{"formula": "BaZnMnTe₃", "sg": "Cmcm, #63", "xc": "r2SCAN+rVV10 and PBEsol+U", "frequency of the highest polar LO mode [cm⁻¹]": 197}
{"formula": "C₁₆H₁₄K₂N₆O₅", "sg": "C2, #5", "xc": "r2SCAN and r2SCAN+rVV10", "frequency of the highest polar LO mode [cm⁻¹]": 3459}
{"formula": "Ca₂YBiO₆", "sg": "R3, #146", "xc": "r2SCAN meta-GGA", "frequency of the highest polar LO mode [cm⁻¹]": 649}
{"formula": "Ba₃SiS₅", "sg": "Pnma, #62", "xc": "r2SCAN and r2SCAN+rVV10", "frequency of the highest polar LO mode [cm⁻¹]": 577}